Computed values

Q: What does HSE give for pyrochlore Mn₂Sb₂O₇?
A: The magnitude of the largest Mn magnetic moment within atomic spheres is 4.33 μ_B.

Q: What does r²SCAN give for monoclinic Na₂NiRh₂Se₆ (space group C2/m)?
A: The volume is 21.6 Å^3/atom.

Task: estimate the r²SCAN result for tetragonal WPd₂Cu (space group P4/mmm).
Answer: R(450 nm) 56 %, R(550 nm) 60 %, R(633 nm) 59 % and R(650 nm) 58 %

Task: estimate the r²SCAN result for monoclinic Eu₂Ni₂Al₃ (space group C2/m).
Answer: unsigned quadrupole coupling constant (QCC) of Ni 12.4 MHz and max. NQR freq. (Ni) 6.58 MHz